DFT results

crystal & space group & case & expt. & functional & remark & result \\
\hline
Ta2Co3Ag & R-3m & - & - & DFT (PBE) & - & crystal density 12.88 g/cc; mean NN distance 2.582 Å; a-axis lattice constant 4.887 Å; lattice constant c 12.09 Å; average Ta-site bond length (16 nearest neighbors) 2.907 Å \\
PtNi$_3$SiGe$_3$ & Pm, #6 & - & - & DFT (PBEsol) & - & formation enthalpy -0.5 eV/atom \\
GeSiO$_4$ & Cmmm, #65 & -2% uniaxial deformation along [100] & - & DFT (PBEsol) & - & min. optical phonon freq. at Γ (imag. as negative) 174.7 cm⁻¹; mean electronic dielectric constant ε$_∞$ 3.870 \\
Zn$_2$SnGeO$_6$ & R3, #146 & -0.75% (10$\bar{1}$0) biaxial strain & - & rigid-ion Morse (force field) & - & strain energy per atom 1.440 meV per atom; mean in-plane stress σ$_∥$ (positive = tensile) -3.035 GPa \\
AuSn2Sb2 & C2/c & - & - & AM05 & doubtful: it includes the strain energy of another functional's geometry & formation enthalpy -0.1 eV/atom \\
face-centered cubic iridium & - & - & shear modulus = 214 GPa, Young's modulus = 528 GPa (fcc, 293 K), C11 = 580 GPa (single crystal, 300 K), C12 = 242 GPa (single crystal, 300 K) & SCAN & - & average DOS within approximately ±0.2 eV of the Fermi level 0.769 states/eV per atom; Fermi velocity averaged over the Fermi surface 8.995 10⁵ m/s; Voigt–Reuss–Hill shear modulus 270.8 GPa; Young's modulus (Voigt–Reuss–Hill average) 664.6 GPa; single-crystal elastic constant C11 714.8 GPa; single-crystal elastic constant C12 252.2 GPa \\
B2 WMo & Pm-3m & - & - & SCAN & - & volume per atom 16 Å^3/atom \\
hafnium titanium oxide (HfTi$_2$O$_6$) & C2, #5 & [010]–[100] shear strain: +4.5% & - & DFT (PBEsol) & - & mean NN distance 1.821 Å; shortest center-to-vertex distance in the O coordination polyhedron 1.801 Å; first-shell O bond distance (max.) 1.952 Å \\
Ti5NbN6 & C2/m & +3% biaxial strain in the (001) plane & - & DFT (r2SCAN) & - & average DOS within approximately ±0.4 eV of the Fermi level 0.431 states/eV per atom \\
Hf$_2$TiCN$_2$ & P3m1, #156 & - & - & DFT (PBE) & - & formation enthalpy -1.5 eV/atom \\
fluorite TiO2 & Fm-3m & - & TiO2 (tetragonal): shear modulus = 113 GPa (293 K, polycrystal average from single-crystal data), Young's modulus = 287 GPa (polycrystal, 293 K) & PET-OMat-S (machine-learned potential) & - & Voigt–Reuss–Hill shear modulus 73.27 GPa; Young's modulus (Voigt–Reuss–Hill average) 199.8 GPa; single-crystal elastic constant C11 574.5 GPa; single-crystal elastic constant C12 78.48 GPa; single-crystal elastic constant C44 21.77 GPa \\
cubic perovskite potassium niobium oxide & - & (001)-plane biaxial strain: +2.25%, cell clamped out of plane & - & GW (G0W0 from PBEsol) & - & theoretical energy band gap 2.4 eV \\